Al2SeS (Pmn21), (100) surface, 11.2 Å film; LDA; conduction band minimum below the vacuum level 4.30 eV
Ga3P2As (P3m1), (11-20) face, film thickness 7.9 Å; HSE06@PBE; conduction band minimum below the vacuum level 3.79 eV